compound; case; theory; remark; segregation energy relative to a substitutional site in bulk Mo (negative = favorable segregation) [eV]
Ru at the Σ11 (113)[1-10] STGB in bcc Mo; solute on the Mo site 1.1 Å away from the interface plane, boundary area of 0.99 nm² per solute atom; r2SCAN; this method missed its lab check; -0.82